First-principles data

When Rb₄OI₂ [I4/mmm, No. 139] is calculated with r2SCAN+rVV10, the hole mass (in the ab plane) is 1.0 m_e.
When SrCa2TeO6 [R-3] is calculated with DFT (r2SCAN), the electrons per atom (filled shells, Te 5s) is 0.7, the band centre from the valence band top (filled shells, Te 5s) is -8.49 eV, the electrons per atom (filled shells, Te 5p) is 1.2, the band centre from the valence band top (filled shells, Te 5p) is -4.58 eV, the electrons per atom (filled shells, O 2p) is 5.2 and the band centre from the valence band top (filled shells, O 2p) is -1.66 eV.